DFT results

1. Si(100)-(2×1):Cl with Cl–Si–Si–Cl dimers, C atom (in CH3; bonded to 3 H, and to Si of the surface) of reacted AlHMe2 (split into CH4AlCl (with Cl from the slab, on Cl) and CH3 (on Si)), coverage 0.85 per nm²: PBEsol ΔSCF on r2SCAN+rVV10 geometries (remark: its lab check passed, but had no case like this; other products may be lower) C 1s binding energy (referenced to the vacuum level of the adsorbate-free surface, calibrated to one measured line) 289.00 eV
2. a-InGaZnO (In:Ga:Zn = 4:1:1), O atom (bonded to 3 In at 2.05 to 2.22 Å), defect-free, quenched sample 7: HSE06 on r2SCAN geometries (remark: such values missed their lab check; a learned potential made the glass) ¹⁷O quadrupolar coupling constant C_Q 6.01 MHz
3. N interstitial near the amorphous Al2O3/amorphous InGaZnO4 interface, 1.1 Å into the amorphous InGaZnO4 from interface 1, bonded to 1 Ga + 2 O at charge +3, bonded to 1 Al + 1 Ga + 1 O + 1 Zn at charge -1, Fermi level at the VBM of amorphous InGaZnO4, against N2 molecules: HSE06 (remark: one site in one model; a lower electronic state wasn't relaxed; not checked against measurements) defect formation energy in charge state +1 0.66 eV
4. a-Ga-Zn-O (cation ratio Ga:Zn = 5:1), O atom (bonded to 3 Ga; 2.63 Å from the defect) at interstitial H (charge -1; as H on metal; nearest metals Ga at 1.6 Å, Ga at 2.3 Å, Ga at 2.6 Å, Ga at 3.0 Å and Ga at 3.2 Å): LAK on r2SCAN geometries (remark: such values missed their lab check; a learned potential made the glass; usually not the lowest form at this charge) ¹⁷O quadrupolar coupling constant C_Q 5.81 MHz
5. Ru in P63/mmc, hexagonal, randomly distributed substitutional Nb on Ru sites, 3.1 per 100 lattice sites: PBEsol Fermi-level DOS per atom 0.81 states/(eV atom)
6. chlorine-modified monoclinic HfO2(-111) (formerly bare, O substituted by 2 Cl, 0.8 per nm²), recoil ejection of HfCl from the surface, kick along the outward normal to the group HfCl as a whole with ligands that it shared with its neighbours, which has 5 Hf-O, 1 Hf-Cl and 1 Cl-Hf bonds to the surface and whose Hf lies 1.77 Å below the highest atom, 1.31 nm² cell at 0 K, one trajectory after a recoil of 19.6 eV, the departing fragment being the kicked atoms with any ligands that hung on them, less any that have broken away: r2SCAN molecular dynamics (remark: may be off, as the trajectory didn't conserve energy well) KE_⊥ of the departing fragment at 150.36 fs 0.86 eV, KE_⊥ of the departing fragment at 199.95 fs 1.47 eV, KE_⊥ of the departing fragment at 243.04 fs 1.44 eV, KE_⊥ of the departing fragment at 290.26 fs 0.94 eV, KE_⊥ of the departing fragment at 348.41 fs 1.02 eV
7. aqueous conversion of [La(C6H4O2)2(H2O)5]⁻ (distorted capped square antiprismatic, singlet, ligand bound by 4 phenolic O) to [La(C6H4O2)2(H2O)5]⁻ (dodecahedral, singlet, ligand bound by 3 phenolic O), ligand, in any protonation state: catecholate: LC-ωPBE-D3(BJ)/SMD//B3LYP-D4 with no outer waters (remark: not checked against measurements) change in standard Gibbs free energy at 25 °C 7.3 kJ/mol
8. Sn–O bond scission in Sn(OH)3-OSn(OH)3, a molecular model of SnO2, via acidic hydrolysis with H3O⁺ in water, 3 further explicit waters, etchant at 1 mol/L, hydrolysis: PBE0-D3(BJ)/SMD//B3LYP-D4 (remark: this method missed its lab check; the metal has fewer neighbors than in many solids, so may react far more easily than its film; the metal may hold too few waters; ωB97M-V's barriers on metals are below measured ones; forms with a further bridge, which can be much lower, were left out) Gibbs free energy barrier at 25 °C (largest rise from the reactants or any preceding minimum) 40.8 kJ/mol, log10 of the reaction rate per bond in 1/s from the Eyring equation at 25 °C with 1 M etchant 5.6
9. F/NH-terminated β-Si3N4(0001) (6.0 F/nm², 6.0 NH/nm²), etch step (*N)2(*NH)SiF + Cl(g) → (*N)2SiClF + *NH• (Cl• breaking the Si-N back bond (to *NH), from the Si side), 1.50 nm² cell: r2SCAN+rVV10 (remark: other bonds change too; without the halogen atom's spin-orbit coupling) difference in zero-point vibrational energy between the product and the separated reactants -0.01 eV
10. a-InGaZnO (In:Ga:Zn = 1:4:1), O atom (bonded to 1 Ga and 2 Zn; 3.83 Å from the defect) at interstitial H (charge +1; as a hydroxyl; nearest metals Ga at 2.4 Å, Ga at 2.4 Å, Zn at 2.4 Å, Ga at 2.8 Å and Zn at 3.1 Å): LAK on r2SCAN geometries (remark: such values missed their lab check; a learned potential made the glass; the sign means little, as η is near 1) ¹⁷O quadrupolar coupling constant C_Q 3.16 MHz
11. unpassivated (110) face of rutile-structured SnO2, ordered monolayer of the phosphonic acid C6H2F5O3P (R-PO(OH)2 → RPO3H* + H*, R = pentafluorophenyl, H* on a surface anion), 1.86 molecules per nm², 2 per cell: optB88-vdW on rev-vdW-DF2 geometries (remark: not checked against measurements; sensitive to the slab's thickness; protons moved, so the layer isn't quite the equation's product) ΔE_rxn per molecule (vs uncoated surface + gas, negative if favourable) -4.27 eV
12. anatase (TiO2), substitutional Bi impurity at the Ti site (Bi(Ti)), charge 0, spin 1/2, about D2d symmetry, nucleus: Ti with 6 O at 1.93 to 1.97 Å, 3.17 Å from the atom with the most spin, mean of 4 alike: HSE06 (remark: this charge is never the stable one) principal value of A(⁴⁷Ti) with the smallest magnitude 1.88 MHz, principal value of A(⁴⁷Ti) with the second-largest magnitude 2.05 MHz, principal titanium-47 hyperfine parameter of greatest magnitude 2.91 MHz, core-polarization (CP) term of the ⁴⁷Ti contact hyperfine interaction 0.74 MHz